Simulation summary

DFT-r2SCAN gives θ-aluminum fluoride a strain at the best match to Ge(001) that keeps its symmetry of 21.3 %, a smallest cell that fits Ge(001) within 2% of 209 Å², a strain at the best simple match to Ge(001) that keeps its symmetry of 21.3 % and a strain at the best simple match to Ge(001) of 21.1 %.
r2SCAN+rVV10 with HSE06 band edges gives the NaErS$_{2}$ (10-14)/barium stannate (110) heterojunction (remark: 4f levels left out) a valence offset (film less substrate) of 2.05 eV and a conduction offset (film less substrate) of 2.60 eV.
r2SCAN+rVV10 gives Nb$_{3}$B$_{4}$ (101) on indium oxide (110) (remark: this method failed a lab check: work of separation) a work of separation of 2.92 J/m².
r2SCAN+rVV10 gives P63/mmc Co(0001) on Fm-3m Au(100), fit 2 a work of separation of 3.14 J/m², a shortest distance across of 2.55 Å and a contact potential of -0.0237 eV.
r2SCAN+rVV10 predicts that LaNi$_{2}$ (100) on calcium sulfide (100) (remark: this method failed a lab check: work of separation) has a work of separation of 0.927 J/m².
r2SCAN+rVV10 with HSE06 band edges gives the Mg$_{2}$NF (101)/Bi$_{2}$Te$_{2}$Se (0001) heterojunction a valence offset (film less substrate) of 0.310 eV and a conduction offset (film less substrate) of 3.69 eV.
DFT-r2SCAN gives Ir$_{2}$Si in contact with germanium (100) an interface energy of 0.576 J/m².
r2SCAN+rVV10 gives yttrium phosphate (100) on yttrium oxyorthogermanate (20-1) a work of separation of 1.05 J/m², a shortest distance across of 2.17 Å and an interface dipole of 0.897 eV.
DFT-r2SCAN gives Ga on Si(110) an interface energy of 0.810 J/m².
r2SCAN+rVV10 with HSE06 band edges predicts that P-4m2 Ga2AsP(100) [zincblende (110)] on I-42d CuInSe2(110) has a valence offset (film less substrate) of 0.0466 eV and a conduction offset (film less substrate) of 1.06 eV.
r2SCAN+rVV10 with HSE06 band edges predicts that the lithium peroxide (0001)/tin disulfide (0001) heterojunction, lattice match 2 has a valence offset (film less substrate) of 0.884 eV and a conduction offset (film less substrate) of 2.96 eV.
r2SCAN+rVV10 gives barium sulfide (100) on titanium dioxide (100) [P4$_{2}$/mnm] a work of separation of 0.572 J/m², a shortest distance across of 2.67 Å and an interface dipole of -0.883 eV.
r2SCAN+rVV10 with HSE06 band edges gives monolayer molybdenum ditelluride stacked on monolayer magnesium thioaluminate an electron barrier from the lower sheet into the upper of -0.733 eV.
r2SCAN+rVV10 with HSE06 band edges predicts that single-layer lead iodide in contact with tantalum carbide (100) (remark: this method failed a lab check: a barrier's change between two contacts, against spectra) has a hole barrier of 3.06 eV.
DFT-r2SCAN predicts that the BaMg$_{5}$Tl$_{2}$(010) surface [Immm] has a work function of 3.35 eV.
r2SCAN+rVV10 with HSE06 band edges gives monolayer MoSSe stacked on monolayer phosphorene an electron barrier from the lower sheet into the upper of 0.178 eV.
DFT-PBEsol gives the (0001) surface of Hf2ZnN [P63/mmc] a surface energy of 1.86 J/m².
r2SCAN+rVV10 gives Ti$_{6}$O (0001) on CuBS$_{2}$ (103) a shortest distance across of 2.18 Å and an interface dipole of -0.00892 eV.
r2SCAN, for its lowest face predicts that LaMoN$_{3}$ [C2/c] has a surface energy of 0.84 J/m² and an ionisation energy of the face of 4.94 eV.
r2SCAN+rVV10 predicts that chromium (111) on copper(II) sulfide (0001) has a work of separation of 3.55 J/m², a shortest distance across of 2.33 Å and a contact potential of 0.107 eV.
r2SCAN+rVV10 predicts that Immm Na2PtO2(010) on F-43m SiC(100), fit 4 has a shortest distance across of 1.48 Å and an interface dipole of -3.56 eV.
r2SCAN+rVV10 predicts that rhodium monotelluride (10-10) on SiGe (110) has a shortest distance across of 2.33 Å and an interface dipole of -0.197 eV.
r2SCAN+rVV10 with HSE06 band edges predicts that a film of rhodium (111) on ZnPdF$_{6}$ (01-12) (remark: this method failed a lab check: a barrier's change between two metals on one substrate) has an electron barrier of 0.468 eV and a hole barrier of 3.43 eV.
HSE06 with r2SCAN's spin-orbit shift gives monolayer tin disulfide stacked on monolayer hafnium nitride bromide a calculated lower sheet's gap of 2.97 eV and a calculated upper sheet's gap of 2.46 eV.
dielectric-dependent PBE0 gives the 4H-SiC/amorphous magnesium metasilicate interface (remark: a learned potential made the glass) a calculated insulator gap of 7.86 eV.
r2SCAN+rVV10 with HSE06 band edges predicts that a film of iridium (110) on gallium phosphide (110) (remark: this method failed a lab check: a barrier's change between two metals on one substrate) has an electron barrier of 1.11 eV and a hole barrier of 1.11 eV.
r2SCAN+rVV10 predicts that tantalum hemicarbide (0001) on Zr$_{2}$N$_{2}$S (0001) (remark: this method failed a lab check: work of separation) has a work of separation of 3.64 J/m².
r2SCAN+rVV10 with HSE06 band edges predicts that Fd-3m ZnAl2S4(111) on P63/mmc MoTe2(0001) has a valence offset (film less substrate) of -0.169 eV and a conduction offset (film less substrate) of 2.04 eV.
r2SCAN+rVV10 with HSE06 band edges predicts that the iron diarsenide (010)/gallium arsenide (110) heterojunction has a valence offset (film less substrate) of -0.241 eV and a conduction offset (film less substrate) of -0.223 eV.
r2SCAN+rVV10 with HSE06 band edges predicts that monolayer bismuth oxychloride stacked on monolayer WSeTe (remark: unreliable, as it has next to no gap) has an electron barrier from the lower sheet into the upper of -1.52 eV.
r2SCAN+rVV10 with HSE06 band edges predicts that the magnesium sulfide (100)/barium orthostannate (001) heterojunction has a valence offset (film less substrate) of 0.535 eV and a conduction offset (film less substrate) of -0.0525 eV.
r2SCAN+rVV10 gives cobalt monoboride (110) on magnesium ditelluride (110) (remark: this method failed a lab check: work of separation) a work of separation of 1.71 J/m².